Computed values

Q: What does r2SCAN give for F6MnTc (Fm-3m) (moments aligned ferromagnetically)?
A: The V/N is 16 Å³/atom.

Q: What does LDA give for Cl6In2Zr (R-3) (in the In2ZrBr6 lattice)?
A: The computed band gap Eg is 2.7 eV.

Task: estimate the HSE06 result for Mg2O6SbY (R3) (in the Mg2YBiO6 lattice).
Answer: computed band gap Eg 5.1 eV

Q: What does PET-OMat-S (machine-learned potential) give for MgO10P2V2 (C2/m) (-1% [010] uniaxial strain)?
A: The V/N is 12 Å³/atom.

Task: estimate the r2SCAN0 result for Ga2MgO6Si (R3).
Answer: energy at which optical absorption first reaches 10 per micrometre 7.616 eV, reflectivity at 589 nm 7.259 %, n(589 nm) 1.738, extinction coefficient κ (λ = 589 nm) 0.000, n(193 nm) 1.919 and extinction coefficient κ (λ = 193 nm) 0.000

Q: What does vdW-DF-C09 give for PtSn2Te6 (P-3m1)?
A: The V/N is 29 Å³/atom.

Task: estimate the MVS result for hexagonal close-packed La.
Answer: electronic density of states near the Fermi level (within about 0.2 eV) 1.704 states/eV per atom and average band velocity magnitude at EF 3.941 10⁵ m/s

Task: estimate the r2SCAN result for Hg2MgSeTe3Zn (Pm).
Answer: V/N 31 Å³/atom

Task: estimate the GW (G0W0 from HSE06) result for Pt2Ge2TeSe (P21) (-2% uniaxial strain along [010]).
Answer: computed direct band gap 1.517 eV

Task: estimate the HSE06 result for normal spinel Al2MgO4 (-0.75% [111] uniaxial strain).
Answer: computed band gap Eg 7.2 eV

Q: What does PBEsol give for GaInP2 (P3m1)?
A: The hole effective mass (harmonic mean over directions) is 0.224 m₀.

Task: estimate the HSE06 result for CdF6Tl2Zn (P4/mmm) (at 3 GPa).
Answer: V/N 16 Å³/atom